Calculations on Pb$_{4}$SSe$_{2}$Te [R-3m] (R3m ordering, 40% unlike pairs) with hybrid DFT (HSE06) yield a ΔE relative to the R3m ordered structure (20% unlike pairs) of 0.035 meV atom⁻¹.